Computed values

harmonic transition-state theory on rev-vdW-DF2 run on elementary step HN(CH₃)₂* → N(CH₃)₂* + H* on the Si-terminated (011) surface of MnP-type RhSi (axes b < a < c) (remark: this method missed its lab check on barriers) finished: log10 of the forward rate constant in s⁻¹ at 200 °C = 6.1, log10 of the forward rate constant in s⁻¹ at 300 °C = 7.3, log10 of the forward rate constant in s⁻¹ at 400 °C = 8.1, log10 of the reverse rate constant in s⁻¹ at 300 °C, per site at unit coverages = 7.3, reactive sticking coefficient at 300 °C (log10) = 0.0